At the DFT (r2SCAN) level, CoCu2In2 (P3m1) (at 16 GPa) shows a density of states N(E) averaged over approximately E_F ± 0.2 eV of 0.480 states/eV per atom, a near-E_F spin polarization of -44.15 % and a maximum atom-resolved spin moment of 1.348 μB.
At the DFT (PBEsol) level, Zn2Fe2OTe3 (No. 21) shows a cell length a of 5.314 Å, a cell parameter along the b axis of 5.330 Å, a length of lattice vector c of 11.92 Å, a theoretical density of 6.308 g cm⁻³ and a mean nearest-neighbour distance of 2.324 Å.
At the DFT (r2SCAN) level, BaMg3O4 (Pm-3m) shows a formation energy from the elements of -2.21 eV per atom.
According to DFT (r2SCAN), Sc2PtO2 (I4/mmm) has a theoretical density of 7.338 g cm⁻³, a mean nearest-neighbour distance of 2.264 Å, a cell length a of 3.540 Å, a length of lattice vector c of 11.45 Å and a mean bond length between the Sc site and its 4 nearest neighbours of 2.058 Å.
According to Stillinger-Weber (force field), ZnHg2Cd2S5 (No. 119) (-1% biaxial strain in the (001) plane) has a strain energy E_s of 1.612 meV per atom and an average in-plane stress (σ_xx + σ_yy)/2 (tensile > 0) of -1.091 GPa.
At the PET-OMat-S (machine-learned potential) level, Hg2BC2 (No. 139) shows a single-crystal elastic constant C11 of 140.4 GPa, a single-crystal elastic constant C12 of 82.66 GPa, a single-crystal elastic constant C13 of 42.13 GPa, a single-crystal elastic constant C33 of 102.1 GPa and a single-crystal elastic constant C44 of 25.21 GPa.
According to DFT (PBEsol), Ga3NAs2 (No. 44) has a density of states N(E) averaged over approximately E_F ± 0.4 eV of 0.046 states/eV per atom.
According to DD-r2SCANH, LiLaTe2 (P3m1) (on the lattice of LiYTe2) has a calculated E_g^dir of 2.425 eV.
According to PET-OMAD-S (machine-learned potential), AlGa2NP2 (No. 119) (-1.2% biaxial strain in the (001) plane) has a V/N of 16.7 Å³ per atom.
At the DFT (r2SCAN) level, AuNi4Ti (No. 216) (remark: without LO-TO splitting) shows a maximum zone-center phonon frequency (no LO-TO splitting) of 409 cm-1.
According to PET-OMat-S (machine-learned potential), Cd2Mg2S3Te (No. 65) has a formation energy from the elements of -0.78 eV per atom.
According to DFT (PBEsol), HfCoNiSi3 (R3m) (+0.5% biaxial strain in the (0001) plane) has a V/N of 14.4 Å³ per atom.
At the rVV10 level, Hf3S3Se2Te (P3m1) shows a density of states N(E) averaged over approximately E_F ± 0.2 eV of 0.213 states/eV per atom, a Voigt–Reuss–Hill shear modulus of 22.45 GPa, an E_Hill of 55.71 GPa, a single-crystal elastic constant C11 of 111.6 GPa, a single-crystal elastic constant C12 of 22.92 GPa and a single-crystal elastic constant C13 of 11.85 GPa.
At the DFT (r2SCAN) level, Pb2SSe (No. 141) (at 3 GPa) shows a lowest Γ-point phonon frequency excluding acoustic modes (imaginary reported as negative) of 38.71 cm-1.
According to DFT (PBEsol), Cs2TeBr4I2 (No. 12) (remark: doubtful: it relaxed to a cell whose proportions differ from the given one's by over 8%) has a hole effective mass (harmonic mean over directions) of 1.089 mₑ, a Voigt–Reuss–Hill shear modulus of 5.94 GPa, an E_Hill of 15.17 GPa, a Poisson's ratio ν_H in the Hill approximation of 0.277 and a longitudinal wave speed c_L in a polycrystal of 2.039 km/s.
According to LDA (VWN), Sc4SnSe7 (No. 164) has a hole effective mass (harmonic mean over directions) of 0.628 mₑ.